Computed values

- K2MnSnI6 (space group R-3): r²SCAN+U+rVV10 shifted to the HSE06 gap refractive index at 589 nm (across c) 2.42, refractive index at 589 nm (along c) 2.38
- Li2CeNiO4 (space group I-4m2): r²SCAN+U shifted to the HSE06 gap refractive index at 589 nm (across c) 2.12, refractive index at 589 nm (along c) 2.14
- GeO2 (space group I4_1/amd): r²SCAN shifted to the HSE06 gap refractive index at 589 nm (across c) 1.86, refractive index at 589 nm (along c) 1.90 [measured: GeO2 (quartz type, P3121): refractive index = 1.724 (single crystal, at 589 nm, along c); GeO2 (α-quartz type, P3121): refractive index = 1.695 (in the basal plane)]
- PuHfO3 (space group Pnma): r²SCAN shifted to the HSE06 gap refractive index at 589 nm (along a) 2.98, refractive index at 589 nm (along b) 2.75, refractive index at 589 nm (along c) 2.86
- CaZnCoF6 (space group P-31c): r²SCAN+U shifted to the HSE06 gap refractive index at 589 nm (across c) 1.50, refractive index at 589 nm (along c) 1.48
- LaSeCl (space group Pnma): r²SCAN+rVV10 shifted to the HSE06 gap refractive index at 589 nm (along a) 2.69, refractive index at 589 nm (along b) 2.70, refractive index at 589 nm (along c) 2.58
- KCuCl2 (space group R-3m): r²SCAN+rVV10 shifted to the HSE06 gap refractive index at 589 nm (across c) 1.52, refractive index at 589 nm (along c) 1.61
- C9H9N3O6 (space group P-1): r²SCAN+rVV10 shifted to the HSE06 gap refractive index at 589 nm (at 51° from a) 1.53, refractive index at 589 nm (at 41° from c) 1.87, refractive index at 589 nm (at 40° from b) 2.08